[r²SCAN + transition-state theory] oxygen vacancy in amorphous In–Ga–O (In:Ga = 2:1), mean over sites (remark: a learned potential made the glass; not checked against measurements): base-10 logarithm of the transition-state-theory rate (per second) for the lowest-barrier vacancy hop, q = +2, 100 °C = 6.1, base-10 logarithm of the transition-state-theory rate (per second) for the lowest-barrier vacancy hop, q = +2, 250 °C = 8.1, base-10 logarithm of the transition-state-theory rate (per second) for the lowest-barrier vacancy hop, q = +2, 400 °C = 9.1
[scalar-relativistic PBE0] an isolated pair of neutral Te and Lu atoms, lowest electronic state found, classical scattering by the repulsive part of the potential, by centre-of-mass energy (remark: not checked against measurements): diffusion cross section at 100 eV = 5.69 Å², diffusion cross section at 300 eV = 3.62 Å², diffusion cross section at 1000 eV = 2.05 Å², diffusion cross section at 3000 eV = 1.15 Å²
[RPBE at r²SCAN's lattice] InGaZnO4 [#10], N at an interstitial site, Ga and Zn ordered in rows, charge +3, C1 symmetry, local vibrational mode: the 3rd highest of 3 found about its light atoms (remark: its lab check passed, but had no case like this; further local modes may be missing): vibrational frequency in the harmonic approximation = 846 cm^-1
[r²SCAN+rVV10] Cu2O(100) with 5.6×10¹⁴ cm⁻² bridging OH (copper native oxide model), reaction OH* + BuPO3H2 → O2P(OH)Bu* + H2O (BuPO3H2 = butylphosphonic acid), 1.43 nm² cell: dTS(H–O) of the bond formed in the reaction = 1.25 Å, dTS(Cu–O) of the bond formed in the reaction = 1.89 Å, dTS(O–H) of the bond cleaved in the reaction = 1.17 Å, shorter of the two scissile copper–oxygen bond distances at the transition state = 1.85 Å, longer of the two scissile Cu–O bond lengths in the TS geometry = 2.51 Å, lower bound on the imaginary frequency of the transition state = 210 cm^-1
[r²SCAN+rVV10] imidazole adsorbed on hydroxylated anatase TiO2(001), with 4.7 terminal OH per nm², coverage 0.78 per nm², intact (remark: the real surface's reconstruction is left out): min. d(N–Ti), adsorbate N to surface Ti = 2.23 Å, largest change in carbon-nitrogen bond length on adsorption = -0.018 Å
[HSE06] cubic Y2O3, Mn at the Y position, in its lowest form at each charge (remark: the supercell may bias an open shell's anisotropy; not checked against measurements): ε(+1/0) − E_VBM at ΔV/V = -1.5% (hydrostatic) = 2.059 eV, ε(+1/0) − E_VBM at ΔV/V = +1.5% (hydrostatic) = 1.865 eV, charge transition level ε(+1/0) relative to the VBM at -2% biaxial strain in the (001) plane, most favorable defect orientation = 1.986 eV, charge transition level ε(+1/0) relative to the VBM at +2% biaxial strain in the (001) plane, most favorable defect orientation = 1.646 eV, (+1/0) charge transition level above the VBM at -1% strain under uniaxial stress along [110], most favorable defect orientation = 1.929 eV, (+1/0) charge transition level above the VBM at +1% strain under uniaxial stress along [110], most favorable defect orientation = 1.904 eV
[r²SCAN-D4//ωB97X-D3(BJ)] the gas-phase ion-pair formation e⁻ + 1-C4H8 → C2H5⁺ + C2H3⁻ + e⁻, parent molecule: 1-butene (remark: not checked against measurements): thermochemical onset at 0 K = 11.67 eV
[HSE06 on r²SCAN+rVV10 geometries] Mg and Si co-doped wurtzite GaN (16.7% and 16.7% of cation sites, respectively), stress-free, one quasi-random Ga32Mg8Si8N48 cell, uniform polarization reversal through the layered hexagonal structure (remark: not checked against measurements): barrier height for polarization switching = 428.5 meV per formula unit
[binary-encounter-Bethe (BEB) theory on Hartree-Fock orbitals with an ωB97M-V threshold] gaseous TiF(NH3), name: amminefluorotitanium (remark: not checked against measurements; Hartree-Fock's electronic state may differ from DFT's; a ground state's spin is unsure): peak electron-impact TICS = 8.17 Å², electron energy at the ionization cross section maximum = 78 eV
[r²SCAN] Mg and Hf co-doped wurtzite GaN (25% and 25% of cation sites, respectively), stress-free, one quasi-random Ga24Mg12Hf12N48 cell (remark: not checked against measurements): thickness-extensional coupling factor squared, k_t² = 20.0 %
[transition-state theory on CCSD(T)//PBE0-D3(BJ)] gas-phase reaction MoCp(allyl)(CO)2 + H2 → MoCpH(CO)2 + propene (remark: not checked against measurements; oxidative addition wasn't searched): log10 of the pseudo-first-order rate coefficient (s⁻¹) at 200 °C under 100 Pa of the co-reactant = -20.7, log10 of the pseudo-first-order rate coefficient (s⁻¹) at 300 °C under 100 Pa of the co-reactant = -16.4, log10 of the pseudo-first-order rate coefficient (s⁻¹) at 400 °C under 100 Pa of the co-reactant = -13.3
[PBEsol on r²SCAN geometries] Ti5Si3 [#193], Ni at the Ti position, the lowest of the inequivalent sites, rich limits set by the pure elements or spontaneous vacancies, ignoring other compounds (remark: not checked against measurements; a lower electronic state may exist): dissolution energy of Ni from bulk Ni (Ti-rich) = 0.89 eV, dissolution energy of Ni from bulk Ni (Si-rich) = -0.45 eV
[HSE06-D3(BJ)//r²SCAN+rVV10] a-HfO2 (6.7 OH/nm²), pyridine adsorbed, 1.19 nm² cell (remark: not checked against measurements; one patch of a glass that a learned potential made): E_ads of the molecule (negative = bound) = -1.48 eV
[RPBE//r²SCAN+rVV10] fivefold-coordinated site on the α-AlF3 (01-12) surface, reaction Al(NMe2)2* + F* + HNMe2(g) → Al(NMe2)3* + HF(g) at a top Al atom (originally bonded to 5 F), 1.92 nm² cell (remark: not checked against measurements; a state may be metastable): reaction energy of ligand uptake = 1.91 eV
[HSE06+rVV10 on r²SCAN+rVV10 geometries] one Ag atom on suspended single-layer 1H-WS2 with a pair of neighbouring V_S in the upper face, where it lands from above, in a periodic sheet of 79 atoms: energy of the highest occupied state referenced to the atom-side vacuum level = -5.04 eV, E_LUMO − E_vac (atom side) = -4.30 eV
[r²SCAN+rVV10] MoOCl4 adsorbate on a clean TiN(100) substrate, coverage 0.86 per nm², intact (remark: partly dissociated, with a bond stretched by over 18%): min. d(Cl–Ti), adsorbate Cl to surface Ti = 2.42 Å, min. d(Mo–N), adsorbate Mo to surface N = 2.21 Å, min. d(O–Ti), adsorbate O to surface Ti = 1.75 Å, largest change in molybdenum-oxygen bond length on adsorption = 0.352 Å, largest change in molybdenum-chlorine bond length on adsorption = 0.206 Å
[ωB97M-V//ωB97X-D3(BJ)] gaseous Mo(EtCp)H2⁻, quintet, anion of: (ethylcyclopentadienyl)dihydridomolybdenum (remark: the singlet is spin-contaminated, so the true gap may differ much; a ground state's spin is unsure): singlet energy relative to the quintet (without ZPE) = 0.31 eV
[r²SCAN-D4//ωB97X-D3(BJ)] gas-phase dissociative electron attachment e⁻ + HfCp(NH2)2 → Hf(NH2)2⁻ + Cp (remark: not checked against measurements): thermochemical onset at 0 K = 4.16 eV
[r²SCAN+rVV10//rev-vdW-DF2] Ni5Al3 [#65] (remark: not checked against measurements): formation free energy at 200 °C including harmonic vibrational contributions = -0.540 eV/atom, formation free energy at 300 °C including harmonic vibrational contributions = -0.538 eV/atom, formation free energy at 400 °C including harmonic vibrational contributions = -0.536 eV/atom
[HSE06-D3(BJ)//r²SCAN+rVV10] (2×1)-reconstructed Si(100) with OH/H-capped dimers (one of each per dimer), every OH on the same side of the row, etch step (*Si)2(*SiH)Si(OH) + HF(g) + HF(g) → (*Si)(*SiH)SiF(OH) + *SiH + HF(g) (HF breaking the Si-Si back bond, with a second HF as the proton's relay), 1.18 nm² cell (remark: not checked against measurements): total co-adsorption energy of the two molecules in the initial state, negative for binding = -1.37 eV, reaction energy from the separated reactants to the separated products = -0.75 eV, reaction energy before product desorption, relative to the separated reactants = -0.98 eV, desorption energy of the product molecule = 0.23 eV
[PBE0-D3(BJ)/SMD//B3LYP-D4] SiGe etching by aqueous OH⁻ plus N(CH3)4⁺ (cluster Ge(SiH3)(OH)2-SiH3, Ge-Si bond broken), 3 further explicit waters, etchant at 1 mol/L, its parts already together, associative path (remark: this method missed its lab check; ωB97M-V's barriers for Ge and SiGe are far above those from measured etch rates): Δ‡G at 25 °C (greatest increase from the reactants or any preceding local minimum) = 67.3 kJ/mol, log10 of the per-bond transition state theory rate in s⁻¹ at 25 °C with 1 M preformed etchant complex = 1.0
[r²SCAN] Pt/a-ZrO2/Pt junction with (111)-oriented electrodes, Pt atom (bonded to 9 Pt at 2.73 to 2.83 Å; in the electrode's outer plane) in a stack (remark: one small model of the interface): Bader partial charge q of platinum (ground state) = -0.07 e
[scalar-relativistic CCSD(T)] Cd–Hf pair (neutral atoms, isolated), lowest electronic state found, classical scattering by the repulsive part of the potential, by centre-of-mass energy (remark: not checked against measurements): diffusion cross section at 100 eV = 5.29 Å², diffusion cross section at 300 eV = 3.39 Å²
[ωB97M-V//ωB97X-D3(BJ)] dissociative (e, 2e) ionization of an isolated GeH2(SiH3) molecule into free SiH3 and the loosely bound complex GeH2⁺ (remark: not checked against measurements): thermochemical onset at 0 K = 10.76 eV